* orthorhombic-I ZrO2, +1.6% biaxial strain in the (001) plane, other dimensions held: r2SCAN meta-GGA hole mass (harmonic mean over directions) 2.182 m_e, mean in-plane stress, positive in tension 7.764 GPa